{"formula": "SnGa4Sb3", "sg": "I-42m", "xc": "r2SCAN meta-GGA", "theoretical band gap [eV]": 0.00}
{"formula": "Hf4O5N2", "sg": "I4cm", "case": "(111) slab", "xc": "r2SCAN meta-GGA", "surface energy [J/m2]": 1.12}
{"formula": "SnAuHf", "sg": "F-43m", "xc": "r2SCAN meta-GGA", "density [g/cm³]": 12.15, "energy above competing phases [meV/atom]": 182, "cohesive energy [eV/atom]": 4.62, "states at Fermi level [per eV per atom]": 0.62}
{"formula": "BiCaNaRb2Se", "sg": "P4/nmm", "case": "(001) slab", "xc": "r2SCAN+rVV10", "surface energy [J/m2]": 0.23}
{"formula": "In3MgN4", "sg": "P-43m", "case": "(331) slab", "xc": "r2SCAN+rVV10", "surface energy [J/m2]": 1.65}
{"formula": "Pb2ZrTiO6 (PZT 50/50)", "sg": "I4mm", "xc": "DD-RSH-CAM with spin-orbit coupling", "theoretical excess of the least direct gap over the band gap by DD-RSH-CAM [eV]": 0.53}
{"formula": "AuCs2", "sg": "Pbcn", "xc": "r2SCAN meta-GGA", "volume [Å³/atom]": 64.8}
{"formula": "IrRu3Bi4O14", "sg": "R-3m", "case": "u: 6.2, j: 0.8, double counting: following, bands: r2scan, kelvin: 600", "xc": "r2SCAN+DMFT at 600 K with U = 6.2 eV and J = 0.8 eV", "resistivity's change with a tenth of the assumed scattering rate [%]": 9, "paramagnet's electronic thermal conductivity at 600 K by DMFT [W/(m K)]": 2.9}